Computed values

LDA predicts that Mg2Cd2ZnS3Se2 in Cm (remark: doubtful: it includes the strain energy of another functional's geometry) has a mixing energy relative to Cd4ZnS3Se2 and Mg4ZnS3Se2 in the Cm structure of 1.984 meV/atom.